First-principles data

We ran GGA-PBE on S_{I} (site 1 of 2) in Sc8P3I3 (space group No. 2) (1 out of 6) and found that its lattice constant a is 3.801 Å, its lattice constant b is 6.839 Å, its lattice constant c is 12.65 Å, its mean distance from the doped site to its 6 nearest neighbours is 2.526 Å and its change in volume per atom is -3.315 %. We ran GGA-PBEsol on Fe substituting for Co in RhCo (space group Amm2) (under -1.2% of biaxial strain in the (10-10) plane, 1 in 16) and found that its lattice constant a is 4.088 Å, its lattice constant b is 2.588 Å, its lattice constant c is 4.578 Å, its mean distance from the doped site to its 12 nearest neighbours is 2.589 Å and its change in volume per atom is 0.073 %. We ran GGA-PBE on B_{C} (site 1 of 2) in Si6GeC5 (space group No. 157) (1 out of 15) and found that its lattice constant a is 5.603 Å, its lattice constant c is 5.361 Å, its mean distance from the doped site to its 4 nearest neighbours is 1.964 Å and its change in volume per atom is 0.990 %. We ran GGA-PBEsol on In_{Ga} (site 3 of 5) in Ga5AlP6 (space group No. 156) (1 out of 15) and found that its lattice constant a is 3.852 Å, its lattice constant c is 19.05 Å, its mean distance from the doped site to its 4 nearest neighbours is 2.507 Å and its change in volume per atom is 1.343 %.